Formula & Method & Length of the breaking F-H bond in the transition state [Å] & Rigid-slab imaginary frequency at the first-order saddle point, given as a positive number [cm^-1] & net Bader charge of the adsorbate at the transition state [e] & E_ZPE(TS) − E_ZPE(IS) [eV] \\
\hline
F–H bond cleavage (HF* → F* + H*) on the Si termination of hexagonal MoSi2(10-11) & rev-vdW-DF2 & 1.13 & 620 & -0.37 & -0.11 \\